Calculated properties

MnCl2 (10-14), reaction Mn(PMe3)* + PMe3(g) → Mn(PMe3)2* at a top Mn atom (originally bonded to 5 Cl), lateral cell area of 1.58 nm² by r2SCAN+rVV10 (remark: not checked against measurements; a state may be metastable) → ΔE of ligand uptake -0.62 eV
Br_Si in PtSi(011) (Si termination, depth 5.1 Å), c > a > b cell setting by rev-vdW-DF2 (remark: this method missed its lab check on pure metals) → formation energy of substitutional Br on the Si site relative to HBr(g) − 1/2 H2(g) and Si(s) 3.14 eV